r²SCAN with a full core hole predicts that an O atom (of a hydroxyl; neighbours Ga at 1.88 Å (which has 4 O), Zn at 1.94 Å (4 O); H at 0.981 Å; 0.98 Å from the defect) at interstitial H (charge +1; as a hydroxyl; nearest metals Zn at 2.3 Å, Zn at 2.3 Å, Ga at 2.4 Å, Zn at 2.5 Å and Ga at 3.0 Å) in amorphous Ga-Zn oxide (Ga:Zn = 1:1) (1 eV broadening, energy scale calibrated to ZnO's measured peak) (remark: such values missed their lab check; a learned potential made the glass) has an O K-edge onset energy (σ = 0.25 Mb) of 534.08 eV, a center of gravity of the O K-edge absorption from 528 to 548 eV of 539.65 eV, an energy of the 1st of 2 peaks in the oxygen K-edge X-ray absorption spectrum of 537.7 eV and an O K-edge XAS peak position (peak 2 of 2) of 546.9 eV.

r²SCAN with a full core hole gives an O atom (neighbours Ga at 1.89 Å (which has 5 O), Ga at 1.90 Å (4 O), In at 2.18 Å (5 O)) in amorphous InGaO_x (In/Ga = 2/1) (pristine structure from quench run 1, 1 eV line broadening, absolute energy scale set by the measured peak of ZnO) (remark: such values missed their lab check; a learned potential made the glass) an O K-edge onset energy (σ = 0.25 Mb) of 532.10 eV, a center of gravity of the O K-edge absorption from 528 to 548 eV of 538.62 eV, an energy of the 1st of 3 peaks in the oxygen K-edge X-ray absorption spectrum of 534.2 eV, an O K-edge XAS peak position (peak 2 of 3) of 538.2 eV and an E_peak (O K-edge absorption, peak 3 of 3) of 546.2 eV.

LAK with a full core hole on r²SCAN geometries gives an O atom (neighbours In at 2.04 Å (which has 5 O), In at 2.07 Å (6 O), In at 2.11 Å (5 O)) in amorphous InZnO_x (In/Zn = 5/1) (sample from quench run 5, no defects, structurally rearranged to lower energy, line broadening of 1 eV, absolute energy scale set by the measured peak of ZnO) (remark: such values missed their lab check; a learned potential made the glass) an O K-edge onset energy (σ = 0.25 Mb) of 531.01 eV, a center of gravity of the O K-edge absorption from 528 to 548 eV of 538.50 eV, an energy of the 1st of 4 peaks in the oxygen K-edge X-ray absorption spectrum of 533.9 eV, an O K-edge XAS peak position (peak 2 of 4) of 537.3 eV, an E_peak (O K-edge absorption, peak 3 of 4) of 540.0 eV and an E_peak (O K-edge XAS, peak 4 of 4) of 542.3 eV.

r²SCAN with a full core hole gives an O atom (neighbours Ga at 1.81 Å (which has 4 O), Zn at 1.88 Å (4 O), Zn at 2.06 Å (5 O)) in amorphous Ga-Zn oxide (Ga:Zn = 1:2) (defect-free, quenched sample 6, rearranged to a lower form, 1 eV broadening, energy scale calibrated to ZnO's measured peak) (remark: such values missed their lab check; a learned potential made the glass) an O K-edge onset energy (σ = 0.25 Mb) of 531.98 eV, a center of gravity of the O K-edge absorption from 528 to 548 eV of 538.75 eV, an energy of the 1st of 4 peaks in the oxygen K-edge X-ray absorption spectrum of 534.4 eV, an O K-edge XAS peak position (peak 2 of 4) of 537.0 eV, an E_peak (O K-edge absorption, peak 3 of 4) of 540.9 eV and an E_peak (O K-edge XAS, peak 4 of 4) of 543.9 eV.

r²SCAN with half a core hole predicts that an O atom (neighbours Zn at 1.91 Å (which has 4 O), Zn at 1.94 Å (4 O), In at 2.13 Å (6 O)) in amorphous InZnO_x (In/Zn = 2/1) (sample from quench run 3, no defects, structurally rearranged to lower energy, line broadening of 1 eV, absolute energy scale set by the measured peak of ZnO) (remark: such values missed their lab check; a learned potential made the glass) has an O K-edge onset energy (σ = 0.25 Mb) of 531.57 eV, a center of gravity of the O K-edge absorption from 528 to 548 eV of 538.46 eV, an energy of the 1st of 2 peaks in the oxygen K-edge X-ray absorption spectrum of 536.9 eV and an O K-edge XAS peak position (peak 2 of 2) of 538.9 eV.

r²SCAN with a full core hole gives an O atom (neighbours Ga at 1.83 Å (which has 4 O), Ga at 1.88 Å (5 O), Ga at 2.03 Å (5 O)) in amorphous Ga2O3 (a-Ga2O3) (pristine structure from quench run 5, 1 eV line broadening, absolute energy scale set by the measured peak of ZnO) (remark: such values missed their lab check; a learned potential made the glass) an O K-edge onset energy (σ = 0.25 Mb) of 532.96 eV, a center of gravity of the O K-edge absorption from 528 to 548 eV of 538.89 eV, an energy of the 1st of 3 peaks in the oxygen K-edge X-ray absorption spectrum of 534.6 eV, an O K-edge XAS peak position (peak 2 of 3) of 539.8 eV and an E_peak (O K-edge absorption, peak 3 of 3) of 543.9 eV.

r²SCAN with a full core hole gives an O atom (neighbours Zn at 2.04 Å (which has 4 O), Zn at 2.06 Å (4 O), Zn at 2.07 Å (4 O), In at 2.36 Å (6 O), In at 2.52 Å (6 O)) in amorphous InZnO_x (In/Zn = 1/5) (pristine structure from quench run 5, 1 eV line broadening, absolute energy scale set by the measured peak of ZnO) (remark: such values missed their lab check; a learned potential made the glass) an O K-edge onset energy (σ = 0.25 Mb) of 531.71 eV, a center of gravity of the O K-edge absorption from 528 to 548 eV of 538.04 eV, an energy of the 1st of 2 peaks in the oxygen K-edge X-ray absorption spectrum of 533.4 eV and an O K-edge XAS peak position (peak 2 of 2) of 537.4 eV.

r²SCAN with half a core hole predicts that an O atom (of a hydroxyl; neighbours Ga at 1.94 Å (which has 4 O), Zn at 2.11 Å (4 O), Zn at 2.14 Å (4 O); H at 0.974 Å; 0.97 Å from the defect) at interstitial H (charge +1; as a hydroxyl; nearest metals Ga at 2.4 Å, Zn at 2.5 Å, Zn at 2.6 Å, Ga at 2.8 Å and Ga at 3.1 Å) in amorphous GaZnO_x (Ga/Zn = 2/1) (1 eV line broadening, absolute energy scale set by the measured peak of ZnO) (remark: such values missed their lab check; a learned potential made the glass) has an O K-edge onset energy (σ = 0.25 Mb) of 534.67 eV, a center of gravity of the O K-edge absorption from 528 to 548 eV of 540.06 eV and an O K-edge XAS peak position (only peak) of 539.0 eV.

LAK with a full core hole on r²SCAN geometries gives an O atom (neighbours Ga at 1.91 Å (which has 4 O), Ga at 1.92 Å (5 O), In at 2.18 Å (6 O); 3.41 Å from the defect) at an O vacancy (charge +2; the missing O was bonded to 4 In; nearest metals In at 2.0 Å, In at 2.2 Å, In at 2.5 Å, Ga at 3.2 Å and In at 3.5 Å) in amorphous InGaO_x (In/Ga = 1/2) (1 eV line broadening, absolute energy scale set by the measured peak of ZnO) (remark: such values missed their lab check; a learned potential made the glass; includes a lasting rearrangement of the glass) an O K-edge onset energy (σ = 0.25 Mb) of 532.48 eV, a center of gravity of the O K-edge absorption from 528 to 548 eV of 538.13 eV, an energy of the 1st of 2 peaks in the oxygen K-edge X-ray absorption spectrum of 533.9 eV and an O K-edge XAS peak position (peak 2 of 2) of 543.9 eV.

LAK with a full core hole on r²SCAN geometries predicts that an O atom (neighbours Zn at 1.93 Å (which has 4 O), Zn at 1.96 Å (5 O), Zn at 1.97 Å (4 O), In at 2.08 Å (5 O)) in amorphous multicomponent oxide with In, Ga and Zn cations in a mole ratio of 3:2:1 (pristine structure from quench run 3, 1 eV line broadening, absolute energy scale set by the measured peak of ZnO) (remark: such values missed their lab check; a learned potential made the glass) has an O K-edge onset energy (σ = 0.25 Mb) of 532.40 eV, a center of gravity of the O K-edge absorption from 528 to 548 eV of 538.62 eV, an energy of the 1st of 3 peaks in the oxygen K-edge X-ray absorption spectrum of 535.8 eV, an O K-edge XAS peak position (peak 2 of 3) of 539.4 eV and an E_peak (O K-edge absorption, peak 3 of 3) of 546.9 eV.

r²SCAN with a full core hole gives an O atom (neighbours Ga at 1.85 Å (which has 4 O), Ga at 1.86 Å (4 O), Zn at 2.01 Å (4 O)) in amorphous multicomponent oxide with In, Ga and Zn cations in a mole ratio of 2:3:1 (pristine structure from quench run 5, 1 eV line broadening, absolute energy scale set by the measured peak of ZnO) (remark: such values missed their lab check; a learned potential made the glass) an O K-edge onset energy (σ = 0.25 Mb) of 532.45 eV, a center of gravity of the O K-edge absorption from 528 to 548 eV of 538.66 eV, an energy of the 1st of 2 peaks in the oxygen K-edge X-ray absorption spectrum of 534.9 eV and an O K-edge XAS peak position (peak 2 of 2) of 537.4 eV.

r²SCAN with half a core hole gives an O atom (neighbours Ga at 1.84 Å (which has 5 O), Ga at 1.87 Å (4 O), Zn at 2.33 Å (6 O)) in amorphous multicomponent oxide with In, Ga and Zn cations in a mole ratio of 1:2:1 (pristine structure from quench run 7, 1 eV line broadening, absolute energy scale set by the measured peak of ZnO) (remark: such values missed their lab check; a learned potential made the glass) an O K-edge onset energy (σ = 0.25 Mb) of 531.95 eV, a center of gravity of the O K-edge absorption from 528 to 548 eV of 538.71 eV, an energy of the 1st of 2 peaks in the oxygen K-edge X-ray absorption spectrum of 534.3 eV and an O K-edge XAS peak position (peak 2 of 2) of 537.8 eV.

LAK with a full core hole on r²SCAN geometries gives an O atom (neighbours Ga at 1.95 Å (which has 4 O), Zn at 1.98 Å (4 O), In at 2.14 Å (5 O), In at 2.27 Å (6 O)) in amorphous In-Ga-Zn oxide (In:Ga:Zn = 5:1:6) (defect-free, quenched sample 6, 1 eV broadening, energy scale calibrated to ZnO's measured peak) (remark: such values missed their lab check; a learned potential made the glass) an O K-edge onset energy (σ = 0.25 Mb) of 532.29 eV, a center of gravity of the O K-edge absorption from 528 to 548 eV of 538.34 eV, an energy of the 1st of 3 peaks in the oxygen K-edge X-ray absorption spectrum of 534.3 eV, an O K-edge XAS peak position (peak 2 of 3) of 538.6 eV and an E_peak (O K-edge absorption, peak 3 of 3) of 543.1 eV.

LAK with a full core hole on r²SCAN geometries predicts that an O atom (neighbours Ga at 1.85 Å (which has 4 O), Zn at 1.92 Å (5 O), In at 2.17 Å (6 O)) in amorphous multicomponent oxide with In, Ga and Zn cations in a mole ratio of 4:1:1 (pristine structure from quench run 6, 1 eV line broadening, absolute energy scale set by the measured peak of ZnO) (remark: such values missed their lab check; a learned potential made the glass) has an O K-edge onset energy (σ = 0.25 Mb) of 532.21 eV, a center of gravity of the O K-edge absorption from 528 to 548 eV of 538.47 eV, an energy of the 1st of 3 peaks in the oxygen K-edge X-ray absorption spectrum of 534.6 eV, an O K-edge XAS peak position (peak 2 of 3) of 537.7 eV and an E_peak (O K-edge absorption, peak 3 of 3) of 545.0 eV.

r²SCAN with half a core hole gives the mean spectrum of 8 random O atoms in amorphous multicomponent oxide with In, Ga and Zn cations in a mole ratio of 2:1:3 (pristine structure from quench run 4, 1 eV line broadening, absolute energy scale set by the measured peak of ZnO) (remark: such values missed their lab check; a learned potential made the glass) an O K-edge onset energy (σ = 0.25 Mb) of 531.47 eV, a center of gravity of the O K-edge absorption from 528 to 548 eV of 538.54 eV, an energy of the 1st of 3 peaks in the oxygen K-edge X-ray absorption spectrum of 533.3 eV, an O K-edge XAS peak position (peak 2 of 3) of 535.0 eV and an E_peak (O K-edge absorption, peak 3 of 3) of 537.5 eV.

LAK with a full core hole on r²SCAN geometries predicts that an O atom (neighbours Ga at 1.91 Å (which has 4 O), Zn at 1.94 Å (4 O), Zn at 1.99 Å (3 O), Zn at 2.13 Å (4 O); 2.28 Å from the defect) at an O vacancy (charge +2; the missing O was bonded to 1 Ga and 3 Zn; nearest metals Zn at 2.2 Å, Zn at 2.3 Å, Zn at 2.3 Å, Ga at 2.7 Å and Zn at 3.2 Å) in amorphous multicomponent oxide with In, Ga and Zn cations in a mole ratio of 1:1:2 (1 eV line broadening, absolute energy scale set by the measured peak of ZnO) (remark: such values missed their lab check; a learned potential made the glass) has an O K-edge onset energy (σ = 0.25 Mb) of 532.00 eV, a center of gravity of the O K-edge absorption from 528 to 548 eV of 538.50 eV, an energy of the 1st of 2 peaks in the oxygen K-edge X-ray absorption spectrum of 535.4 eV and an O K-edge XAS peak position (peak 2 of 2) of 542.2 eV.

r²SCAN with a full core hole predicts that an O atom (neighbours Ga at 1.90 Å (which has 4 O), Ga at 1.99 Å (5 O), In at 2.14 Å (6 O), In at 2.60 Å (5 O); 2.51 Å from the defect) at an O vacancy (charge 0; the missing O was bonded to 1 In and 2 Ga; nearest metals Ga at 1.3 Å, In at 1.9 Å, Ga at 2.0 Å, Zn at 3.3 Å and Ga at 3.4 Å) in amorphous multicomponent oxide with In, Ga and Zn cations in a mole ratio of 1:4:1 (1 eV line broadening, absolute energy scale set by the measured peak of ZnO) (remark: such values missed their lab check; a learned potential made the glass) has an O K-edge onset energy (σ = 0.25 Mb) of 531.64 eV, a center of gravity of the O K-edge absorption from 528 to 548 eV of 538.69 eV, an energy of the 1st of 3 peaks in the oxygen K-edge X-ray absorption spectrum of 533.7 eV, an O K-edge XAS peak position (peak 2 of 3) of 539.7 eV and an E_peak (O K-edge absorption, peak 3 of 3) of 542.3 eV.

LAK with a full core hole on r²SCAN geometries predicts that an O atom (neighbours Zn at 1.97 Å (which has 4 O), Zn at 2.05 Å (4 O), Zn at 2.07 Å (5 O), In at 2.10 Å (6 O)) in amorphous InZnO_x (In/Zn = 1/2) (pristine structure from quench run 5, 1 eV line broadening, absolute energy scale set by the measured peak of ZnO) (remark: such values missed their lab check; a learned potential made the glass) has an O K-edge onset energy (σ = 0.25 Mb) of 532.16 eV, a center of gravity of the O K-edge absorption from 528 to 548 eV of 538.48 eV, an energy of the 1st of 3 peaks in the oxygen K-edge X-ray absorption spectrum of 534.0 eV, an O K-edge XAS peak position (peak 2 of 3) of 536.9 eV and an E_peak (O K-edge absorption, peak 3 of 3) of 547.0 eV.

LAK with a full core hole on r²SCAN geometries gives an O atom (neighbours Ga at 1.87 Å (which has 4 O), Ga at 1.87 Å (4 O), Ga at 1.92 Å (4 O)) in amorphous GaZnO_x (Ga/Zn = 5/1) (pristine structure from quench run 8, 1 eV line broadening, absolute energy scale set by the measured peak of ZnO) (remark: such values missed their lab check; a learned potential made the glass) an O K-edge onset energy (σ = 0.25 Mb) of 533.52 eV, a center of gravity of the O K-edge absorption from 528 to 548 eV of 538.49 eV and an O K-edge XAS peak position (only peak) of 535.4 eV.

r²SCAN with a full core hole predicts that an O atom (neighbours Ga at 1.83 Å (which has 3 O), In at 2.03 Å (5 O), Zn at 2.10 Å (4 O); 3.14 Å from the defect) at an O vacancy (charge 0; the missing O was bonded to 1 In, 1 Ga and 1 Zn; nearest metals In at 1.6 Å, Ga at 1.7 Å, Zn at 1.8 Å, In at 3.7 Å and Zn at 4.0 Å) in amorphous InGaZnO4 of low density (4.75 g/cm³) (1 eV broadening, energy scale calibrated to ZnO's measured peak) (remark: such values missed their lab check; a learned potential made the glass) has an O K-edge onset energy (σ = 0.25 Mb) of 530.68 eV, a center of gravity of the O K-edge absorption from 528 to 548 eV of 538.42 eV, an energy of the 1st of 3 peaks in the oxygen K-edge X-ray absorption spectrum of 531.5 eV, an O K-edge XAS peak position (peak 2 of 3) of 536.7 eV and an E_peak (O K-edge absorption, peak 3 of 3) of 539.4 eV.

LAK with a full core hole on r²SCAN geometries gives an O atom (neighbours Zn at 1.93 Å (which has 4 O), Zn at 1.97 Å (4 O), Zn at 2.01 Å (5 O), Zn at 2.01 Å (4 O)) in amorphous In-Ga-Zn oxide (In:Ga:Zn = 1:1:4) (defect-free, quenched sample 5, 1 eV broadening, energy scale calibrated to ZnO's measured peak) (remark: such values missed their lab check; a learned potential made the glass) an O K-edge onset energy (σ = 0.25 Mb) of 531.64 eV, a center of gravity of the O K-edge absorption from 528 to 548 eV of 538.88 eV, an energy of the 1st of 3 peaks in the oxygen K-edge X-ray absorption spectrum of 533.2 eV, an O K-edge XAS peak position (peak 2 of 3) of 536.7 eV and an E_peak (O K-edge absorption, peak 3 of 3) of 541.7 eV.

LAK with a full core hole on r²SCAN geometries gives an O atom (neighbours Ga at 1.86 Å (which has 5 O), Ga at 1.90 Å (4 O), Zn at 2.04 Å (4 O), Zn at 2.17 Å (4 O)) in amorphous GaZnO_x (Ga/Zn = 1/5) (pristine structure from quench run 6, 1 eV line broadening, absolute energy scale set by the measured peak of ZnO) (remark: such values missed their lab check; a learned potential made the glass) an O K-edge onset energy (σ = 0.25 Mb) of 532.79 eV, a center of gravity of the O K-edge absorption from 528 to 548 eV of 538.73 eV, an energy of the 1st of 3 peaks in the oxygen K-edge X-ray absorption spectrum of 535.0 eV, an O K-edge XAS peak position (peak 2 of 3) of 540.2 eV and an E_peak (O K-edge absorption, peak 3 of 3) of 542.4 eV.

r²SCAN with a full core hole predicts that an O atom (neighbours Zn at 1.93 Å (which has 4 O), In at 2.08 Å (5 O), In at 2.09 Å (5 O)) in amorphous multicomponent oxide with In, Ga and Zn cations in a mole ratio of 3:1:1 (pristine structure from quench run 8, 1 eV line broadening, absolute energy scale set by the measured peak of ZnO) (remark: such values missed their lab check; a learned potential made the glass) has an O K-edge onset energy (σ = 0.25 Mb) of 531.35 eV, a center of gravity of the O K-edge absorption from 528 to 548 eV of 538.56 eV, an energy of the 1st of 4 peaks in the oxygen K-edge X-ray absorption spectrum of 533.3 eV, an O K-edge XAS peak position (peak 2 of 4) of 536.8 eV, an E_peak (O K-edge absorption, peak 3 of 4) of 540.3 eV and an E_peak (O K-edge XAS, peak 4 of 4) of 545.4 eV.

r²SCAN with a full core hole gives an O atom (of a hydroxyl; neighbours Ga at 1.88 Å (which has 4 O), Ga at 1.92 Å (5 O); H at 0.981 Å; 0.98 Å from the defect) at interstitial H (charge +1; as a hydroxyl; nearest metals Ga at 2.4 Å, Ga at 2.6 Å, Ga at 2.8 Å, In at 3.1 Å and Zn at 3.1 Å) in amorphous multicomponent oxide with In, Ga and Zn cations in a mole ratio of 2:1:1 (1 eV line broadening, absolute energy scale set by the measured peak of ZnO) (remark: such values missed their lab check; a learned potential made the glass) an O K-edge onset energy (σ = 0.25 Mb) of 534.55 eV, a center of gravity of the O K-edge absorption from 528 to 548 eV of 539.82 eV, an energy of the 1st of 3 peaks in the oxygen K-edge X-ray absorption spectrum of 536.9 eV, an O K-edge XAS peak position (peak 2 of 3) of 538.2 eV and an E_peak (O K-edge absorption, peak 3 of 3) of 541.4 eV.

r²SCAN with half a core hole gives an O atom (neighbours Zn at 1.87 Å (which has 4 O), Zn at 1.97 Å (4 O), Zn at 2.03 Å (4 O), In at 2.23 Å (5 O); 3.72 Å from the defect) at an O vacancy (charge +2; the missing O was bonded to 1 In and 3 Zn; nearest metals Zn at 2.0 Å, Zn at 2.0 Å, In at 2.4 Å, Zn at 2.5 Å and Zn at 2.9 Å) in amorphous In-Ga-Zn oxide (In:Ga:Zn = 1:3:6) (1 eV broadening, energy scale calibrated to ZnO's measured peak) (remark: such values missed their lab check; a learned potential made the glass) an O K-edge onset energy (σ = 0.25 Mb) of 531.43 eV, a center of gravity of the O K-edge absorption from 528 to 548 eV of 538.87 eV, an energy of the 1st of 4 peaks in the oxygen K-edge X-ray absorption spectrum of 533.8 eV, an O K-edge XAS peak position (peak 2 of 4) of 535.5 eV, an E_peak (O K-edge absorption, peak 3 of 4) of 538.6 eV and an E_peak (O K-edge XAS, peak 4 of 4) of 542.9 eV.

r²SCAN with a full core hole predicts that an O atom (neighbours Zn at 1.96 Å (which has 4 O), In at 2.09 Å (4 O), In at 2.14 Å (6 O), Zn at 2.22 Å (5 O)) in amorphous In-Zn oxide (In:Zn = 1:1) (defect-free, quenched sample 5, 1 eV broadening, energy scale calibrated to ZnO's measured peak) (remark: such values missed their lab check; a learned potential made the glass) has an O K-edge onset energy (σ = 0.25 Mb) of 531.40 eV, a center of gravity of the O K-edge absorption from 528 to 548 eV of 538.33 eV, an energy of the 1st of 3 peaks in the oxygen K-edge X-ray absorption spectrum of 535.2 eV, an O K-edge XAS peak position (peak 2 of 3) of 536.6 eV and an E_peak (O K-edge absorption, peak 3 of 3) of 545.9 eV.

LAK with a full core hole on r²SCAN geometries gives the mean spectrum of 56 random O atoms in amorphous In2O3 (a-In2O3) (non-defective, convolved with a 1 eV broadening function, energies calibrated using the peak observed for ZnO) (remark: such values missed their lab check; a learned potential made the glass) an O K-edge onset energy (σ = 0.25 Mb) of 531.46 eV, a center of gravity of the O K-edge absorption from 528 to 548 eV of 538.22 eV, an energy of the 1st of 2 peaks in the oxygen K-edge X-ray absorption spectrum of 533.4 eV and an O K-edge XAS peak position (peak 2 of 2) of 537.9 eV.

r²SCAN with a full core hole predicts that an O atom (neighbours Ga at 1.83 Å (which has 4 O), Ga at 1.89 Å (5 O), In at 2.14 Å (5 O)) in amorphous In-Ga oxide (In:Ga = 1:5) (defect-free, quenched sample 4, 1 eV broadening, energy scale calibrated to ZnO's measured peak) (remark: such values missed their lab check; a learned potential made the glass) has an O K-edge onset energy (σ = 0.25 Mb) of 532.31 eV, a center of gravity of the O K-edge absorption from 528 to 548 eV of 538.95 eV, an energy of the 1st of 4 peaks in the oxygen K-edge X-ray absorption spectrum of 534.0 eV, an O K-edge XAS peak position (peak 2 of 4) of 536.1 eV, an E_peak (O K-edge absorption, peak 3 of 4) of 540.3 eV and an E_peak (O K-edge XAS, peak 4 of 4) of 542.8 eV.

LAK with a full core hole on r²SCAN geometries gives an O atom (neighbours Ga at 1.98 Å (which has 5 O), Zn at 2.00 Å (4 O), In at 2.10 Å (5 O), Zn at 2.13 Å (5 O)) in amorphous In-Ga-Zn oxide (In:Ga:Zn = 2:1:2) (defect-free, quenched sample 6, 1 eV broadening, energy scale calibrated to ZnO's measured peak) (remark: such values missed their lab check; a learned potential made the glass) an O K-edge onset energy (σ = 0.25 Mb) of 531.70 eV, a center of gravity of the O K-edge absorption from 528 to 548 eV of 538.63 eV, an energy of the 1st of 3 peaks in the oxygen K-edge X-ray absorption spectrum of 534.8 eV, an O K-edge XAS peak position (peak 2 of 3) of 540.4 eV and an E_peak (O K-edge absorption, peak 3 of 3) of 546.2 eV.